Calculations on BeK2Rb2P2 [R-3m, rhombohedral] with HSE06 yield a computed E_gap of 1.7 eV.
Calculations on TlO2H [Pmn21, orthorhombic] with HSE06 yield a computed E_gap of 1.2 eV.